Calculated properties

amorphous InGaZnO4 of low density (5.53 g/cm³), In atom (with a share of the trapped electrons; neighbours O at 2.13, 2.14 and 2.53 Å; nearest metal Ga at 2.77 Å; 3.12 Å from the defect) at interstitial H (charge -1; as a hydroxyl; nearest metals Ga at 2.4 Å, Zn at 2.5 Å, In at 3.1 Å, Ga at 3.4 Å and Zn at 3.6 Å) by HSE06 ΔSCF on r2SCAN geometries (remark: not checked against measurements; a learned potential made the glass; metals trap two of the electrons, and in HSE06 such forms are almost never as stable as charge +1; includes a lasting rearrangement of the glass; without the cell's charged background, about 0.2 eV higher per unit of positive charge) -> indium 3d core-level binding energy minus its mean value in the film without defects -0.21 eV
amorphous Al₂O₃ on cubic bixbyite In₂O₃(001), In atom (bonded to 6 O at 2.13 to 2.22 Å; 6.2 Å into the bixbyite In2O3 from the interface) in a stack by r2SCAN ΔSCF on HSE06 geometries (remark: atoms' shifts narrowly missed their lab check; one small model of the interface) -> core-level In 3d binding-energy shift (relative to the mean line inside the bixbyite In2O3) 0.00 eV
amorphous InZnO_x (In/Zn = 5/1), random atom, defect-free by r2SCAN ΔSCF (remark: not checked against measurements; a learned potential made the glass) -> avg. ΔBE(In 3d) (4 sites, vs. mean In BE of the defect-free film) 0.10 eV, lowest In 3d core-level shift among 4 sites, relative to the mean In 3d binding energy of the defect-free film -0.01 eV, In 3d binding energy minus its mean over In atoms in the defect-free film, highest of 4 sites 0.32 eV, 1-standard-deviation spread of the In 3d XPS chemical shift over 4 sites 0.15 eV, avg. ΔBE(O 1s) (16 sites, vs. mean O BE of the defect-free film) 0.04 eV, lowest O 1s core-level shift among 16 sites, relative to the mean O 1s binding energy of the defect-free film -0.64 eV
amorphous InGaZnO₄ capped with amorphous Al₂O₃, In atom (bonded to 5 O at 2.00 to 2.43 Å; 2.1 Å from the defect's centre; 1.1 Å into the amorphous InGaZnO4 from the interface) at an O vacancy (charge +2; 0.4 Å into the amorphous Al2O3 from the interface) in a stack by PBEsol ΔSCF on HSE06 geometries (remark: atoms' shifts narrowly missed their lab check; one small model of the interface; includes a wider rearrangement of the stack; atoms move off their sites) -> In 3d chemical shift from the average binding energy in the bulk-like region of the amorphous InGaZnO₄ in the absence of the defect 0.63 eV, In 3d initial-state shift with respect to the average binding energy in the interior of the amorphous InGaZnO₄ without the defect 0.53 eV, final-state relaxation component of the indium 3d photoemission shift from the average line inside the amorphous InGaZnO₄ before the defect is introduced 0.10 eV
amorphous In-Ga-Zn oxide (In:Ga:Zn = 10:1:1), In atom (neighbours O at 2.02, 2.03 and 2.06 Å; H at 1.79 Å; nearest metal Ga at 3.37 Å; 1.79 Å from the defect) at an O vacancy holding one H (charge +1; as H on metal; the missing O was bonded to 3 In; nearest metals In at 1.8 Å, In at 2.2 Å, In at 2.3 Å, In at 3.2 Å and In at 3.6 Å) by r2SCAN ΔSCF (remark: not checked against measurements; a learned potential made the glass; without the cell's charged background, about 0.2 eV higher per unit of positive charge) -> indium 3d core-level binding energy minus its mean value in the film without defects 0.63 eV
glassy In₂O₃, In atom (with a share of the trapped electrons; neighbours O at 2.12, 2.15, 2.28, 2.28 and 2.44 Å; nearest metal In at 3.09 Å; 2.09 Å from the defect) at an O vacancy (charge 0; the missing O was bonded to 3 In; nearest metals In at 1.7 Å, In at 2.1 Å, In at 2.3 Å, In at 3.3 Å and In at 4.0 Å) by LAK ΔSCF on r2SCAN geometries (remark: not checked against measurements; a learned potential made the glass; the structure isn't a minimum in HSE06; it may ionize in a larger cell) -> indium 3d core-level binding energy minus its mean value in the film without defects -0.10 eV
amorphous In-Ga oxide (In:Ga = 1:1), In atom (neighbours O at 2.09, 2.10, 2.11, 2.28 and 2.36 Å; nearest metal Ga at 2.81 Å; 2.66 Å from the defect) at interstitial H (charge +1; as a hydroxyl; nearest metals In at 2.7 Å, In at 2.7 Å, Ga at 2.8 Å, In at 2.8 Å and In at 2.9 Å) by LAK ΔSCF on r2SCAN geometries (remark: not checked against measurements; a learned potential made the glass; includes a lasting rearrangement of the glass; without the cell's charged background, about 0.2 eV higher per unit of positive charge) -> indium 3d core-level binding energy minus its mean value in the film without defects 0.44 eV
a-InGaZnO (In:Ga:Zn = 2:2:1), In atom (neighbours O at 2.02, 2.07, 2.09, 2.23 and 2.37 Å; nearest metal Ga at 3.28 Å; 2.66 Å from the defect) at interstitial H (charge +1; as a hydroxyl; nearest metals Ga at 2.4 Å, In at 2.6 Å, In at 2.7 Å, In at 3.0 Å and Ga at 3.3 Å) by HSE06 ΔSCF on r2SCAN geometries (remark: not checked against measurements; a learned potential made the glass; includes a lasting rearrangement of the glass; without the cell's charged background, about 0.2 eV higher per unit of positive charge) -> indium 3d core-level binding energy minus its mean value in the film without defects 0.43 eV
CuAu-I ordered InGaAs2 (P-4m2), Hf on Ga's site, In and Ga in alternate (001) planes (the real alloy is mostly random), charge +1, atom: In with 4 As at 2.62 to 2.66 Å, 4.2 Å from the defect by PBEsol ΔSCF on r2SCAN geometries (remark: such values missed their lab check, which had only other elements; one k-point can split like atoms by about 0.3 eV) -> In 3d core-level shift relative to the perfect crystal 0.23 eV
amorphous InGaO_x (In/Ga = 3/1), In atom (neighbours O at 2.08, 2.16, 2.22, 2.24 and 2.31 Å; H at 1.96 Å; nearest metal In at 3.04 Å; 1.96 Å from the defect) at an O vacancy holding one H (charge +1; as H on metal; the missing O was bonded to 3 In and 1 Ga; nearest metals In at 2.0 Å, In at 2.2 Å, In at 2.3 Å, Ga at 2.9 Å and In at 3.7 Å) by LAK ΔSCF on r2SCAN geometries (remark: not checked against measurements; a learned potential made the glass; without the cell's charged background, about 0.2 eV higher per unit of positive charge) -> indium 3d core-level binding energy minus its mean value in the film without defects 0.14 eV
amorphous InZnO_x (In/Zn = 1/1), In atom (with a share of the trapped electrons; neighbours O at 2.11, 2.16, 2.16, 2.25 and 2.27 Å; nearest metal In at 2.82 Å; 3.74 Å from the defect) at an O vacancy holding one H (charge -1; as H on metal; the missing O was bonded to 1 In and 3 Zn; nearest metals Zn at 1.8 Å, Zn at 2.1 Å, In at 2.2 Å, Zn at 2.4 Å and Zn at 3.3 Å) by LAK ΔSCF on r2SCAN geometries (remark: not checked against measurements; a learned potential made the glass; it may ionize in a larger cell; metals trap two of the electrons, and in HSE06 such forms are almost never as stable as charge +1; without the cell's charged background, about 0.2 eV higher per unit of positive charge) -> indium 3d core-level binding energy minus its mean value in the film without defects -0.58 eV
amorphous In-Ga-Zn oxide (In:Ga:Zn = 3:1:1), In atom (with a share of the trapped electrons; neighbours O at 2.16, 2.20, 2.25 and 2.27 Å; nearest metal In at 2.78 Å; 1.99 Å from the defect) at an O vacancy holding one H (charge -1; as H on metal; the missing O was bonded to 3 In; nearest metals In at 1.8 Å, In at 2.0 Å, In at 2.5 Å, Zn at 2.6 Å and In at 3.6 Å) by HSE06 ΔSCF on r2SCAN geometries (remark: not checked against measurements; a learned potential made the glass; metals trap two of the electrons, and in HSE06 such forms are almost never as stable as charge +1; without the cell's charged background, about 0.2 eV higher per unit of positive charge) -> indium 3d core-level binding energy minus its mean value in the film without defects -0.32 eV
amorphous In-Ga-Zn oxide (In:Ga:Zn = 5:1:3), In atom (neighbours O at 2.02, 2.07, 2.08, 2.15 and 2.25 Å; nearest metal In at 3.12 Å), defect-free, quenched sample 2 by r2SCAN ΔSCF (remark: not checked against measurements; a learned potential made the glass) -> indium 3d core-level binding energy minus its mean value in the film without defects -0.21 eV
a-InGaZnO (In:Ga:Zn = 2:1:1), In atom (neighbours O at 2.08, 2.15, 2.20, 2.24 and 2.26 Å; H at 1.84 Å; nearest metal Zn at 2.94 Å; 1.84 Å from the defect) at interstitial H (charge -1; as H on metal; nearest metals In at 1.8 Å, Zn at 1.9 Å, Zn at 1.9 Å, Zn at 2.3 Å and Ga at 3.2 Å) by HSE06 ΔSCF on r2SCAN geometries (remark: not checked against measurements; a learned potential made the glass; usually not the lowest form at this charge; without the cell's charged background, about 0.2 eV higher per unit of positive charge) -> indium 3d core-level binding energy minus its mean value in the film without defects -0.41 eV
a-InGaZnO (In:Ga:Zn = 1:1:2), In atom (neighbours O at 2.07, 2.09, 2.14, 2.19 and 2.24 Å; nearest metal In at 3.04 Å), pristine, quenched model 3 by r2SCAN ΔSCF (remark: not checked against measurements; a learned potential made the glass) -> indium 3d core-level binding energy minus its mean value in the film without defects 0.15 eV
amorphous In₂O₃ capped with amorphous HfO₂, In atom (bonded to 5 O at 2.05 to 2.26 Å; 2.8 Å from the defect's centre; 2.4 Å into the amorphous In2O3 from the interface) at an O vacancy with added NH (charge +4; 1.3 Å into the amorphous In2O3 from the interface) in a stack by PBEsol ΔSCF on HSE06 geometries (remark: atoms' shifts narrowly missed their lab check; one small model of the interface; includes a wider rearrangement of the stack; atoms move off their sites; the passivant doesn't stay bonded at the defect) -> In 3d chemical shift from the average binding energy in the bulk-like region of the amorphous In₂O₃ in the absence of the defect 0.42 eV, In 3d initial-state shift with respect to the average binding energy in the interior of the amorphous In₂O₃ without the defect 0.50 eV, final-state relaxation component of the indium 3d photoemission shift from the average line inside the amorphous In₂O₃ before the defect is introduced -0.08 eV
a-InGaZnO (In:Ga:Zn = 4:2:3), In atom (neighbours O at 2.05, 2.05, 2.06 and 2.16 Å; nearest metal Zn at 3.24 Å; 3.5 Å from the defect) at an O vacancy (charge +2; the missing O was bonded to 2 In, 1 Ga and 1 Zn; nearest metals Zn at 2.0 Å, In at 2.2 Å, Ga at 2.3 Å, In at 2.6 Å and Zn at 3.1 Å) by LAK ΔSCF on r2SCAN geometries (remark: not checked against measurements; a learned potential made the glass; without the cell's charged background, about 0.2 eV higher per unit of positive charge) -> indium 3d core-level binding energy minus its mean value in the film without defects 0.72 eV
a-InGaZnO (In:Ga:Zn = 5:1:6), In atom (with a share of the trapped electrons; neighbours O at 2.16, 2.19 and 2.21 Å; nearest metal Zn at 2.64 Å; 3.49 Å from the defect) at interstitial H (charge -1; as a hydroxyl; nearest metals Zn at 2.4 Å, Zn at 2.5 Å, Zn at 2.5 Å, Ga at 2.7 Å and In at 2.8 Å) by LAK ΔSCF on r2SCAN geometries (remark: not checked against measurements; a learned potential made the glass; it may ionize in a larger cell; metals trap two of the electrons, and in HSE06 such forms are almost never as stable as charge +1; includes a lasting rearrangement of the glass; without the cell's charged background, about 0.2 eV higher per unit of positive charge) -> indium 3d core-level binding energy minus its mean value in the film without defects -0.47 eV
rutile SnO₂, vacancy–indium defect pair (V_O–In_Sn), charge +1, atom: In with 5 O at 2.05 to 2.13 Å, part of the defect by PBEsol ΔSCF on r2SCAN geometries (remark: such values missed their lab check, which had only other elements) -> In 3d core-level shift with respect to In_Sn in the -1 charge state 1.21 eV
amorphous In₃GaZn₂O₈ capped with amorphous HfO₂, In atom (bonded to 6 O at 2.10 to 2.30 Å; 2.4 Å into the amorphous In3GaZn2O8 from the interface) in a stack by r2SCAN ΔSCF on HSE06 geometries (remark: atoms' shifts narrowly missed their lab check; one small model of the interface) -> In 3d binding energy shift relative to the average inside the amorphous In₃GaZn₂O₈ -0.15 eV
a-InGaZnO (In:Ga:Zn = 3:2:1), In atom (with a share of the trapped electrons; neighbours O at 2.03, 2.22, 2.24 and 2.27 Å; nearest metal Ga at 2.69 Å; 1.77 Å from the defect) at an O vacancy (charge 0; the missing O was bonded to 3 In and 1 Ga; nearest metals Ga at 1.4 Å, In at 1.8 Å, In at 2.3 Å, In at 2.9 Å and Ga at 3.7 Å) by HSE06 ΔSCF on r2SCAN geometries (remark: not checked against measurements; a learned potential made the glass; the structure isn't a minimum in HSE06) -> indium 3d core-level binding energy minus its mean value in the film without defects -0.22 eV
a-InGaZnO (In:Ga:Zn = 1:2:1), metal with a share of the trapped electrons at interstitial H (charge -1; with two electrons trapped on metals) by HSE06 ΔSCF on r2SCAN geometries (remark: not checked against measurements; a learned potential made the glass; without the cell's charged background, about 0.2 eV higher per unit of positive charge; some sites may ionize in a larger cell; most sites include a lasting rearrangement of the glass; most sites are probably less stable than at charge +1) -> In 3d BE shift vs. the defect-free film's In mean (average of the 5 sites with 3 O as bonded neighbors) -0.31 eV, In 3d BE shift vs. the defect-free film's In mean (average of the 7 sites with 4 O as bonded neighbors) -0.58 eV
a-InGaZnO (In:Ga:Zn = 1:3:6), In atom (neighbours O at 2.05, 2.21, 2.24 and 2.30 Å; H at 1.72 Å; nearest metal Zn at 3.02 Å; 1.72 Å from the defect) at an O vacancy holding two H (charge 0; as two H on metals; the missing O was bonded to 1 In, 1 Ga and 2 Zn; nearest metals Ga at 1.8 Å, Zn at 1.8 Å, Zn at 2.5 Å, In at 2.9 Å and Zn at 3.5 Å) by LAK ΔSCF on r2SCAN geometries (remark: not checked against measurements; a learned potential made the glass; includes a lasting rearrangement of the glass) -> indium 3d core-level binding energy minus its mean value in the film without defects 0.13 eV
a-InGaZnO (In:Ga:Zn = 1:4:1), In atom (neighbours O at 2.03, 2.09, 2.13, 2.19 and 2.30 Å; nearest metal Ga at 2.83 Å; 2.17 Å from the defect) at an O vacancy (charge +2; the missing O was bonded to 1 In and 2 Ga; nearest metals In at 2.2 Å, Ga at 2.7 Å, Ga at 2.8 Å, In at 3.3 Å and Ga at 3.5 Å) by r2SCAN ΔSCF (remark: not checked against measurements; a learned potential made the glass; without the cell's charged background, about 0.2 eV higher per unit of positive charge) -> indium 3d core-level binding energy minus its mean value in the film without defects 0.40 eV